Calculations on Ba$_{3}$SrSe$_{3}$Te [#47] with DFT-HSE06 (remark: doubtful: it includes the strain energy of another functional's geometry) yield an energy of mixing ΔE$_{mix}$ (reference states: Ba$_{4}$Se$_{3}$Te and Sr$_{4}$Se$_{3}$Te, both in space group Pmmm) of 12.56 meV/atom.